B2GP-PLYP-D3(BJ)//ωB97X-D3(BJ) predicts that gaseous MoO2(NH2)(iPr-amd) (name: amido(N,N'-diisopropylacetamidinato)dioxomolybdenum) (remark: not checked against measurements) has a vertical ionization energy of 7.91 eV, an adiabatic ionization energy of 7.66 eV, a vertical electron affinity of -0.40 eV, an adiabatic electron affinity of 0.72 eV and an anion vertical detachment energy of 1.52 eV.

CCSD(T)//ωB97X-D3(BJ) predicts that gaseous GeCl2(NHMe2) (name: dichloro(dimethylamine)germanium) (remark: not checked against measurements) has a vertical ionization energy of 9.06 eV, an adiabatic ionization energy of 8.36 eV, an adiabatic electron affinity (the anion is in loosely held pieces) of 0.70 eV and an anion vertical detachment energy (the anion is in loosely held pieces) of 2.83 eV.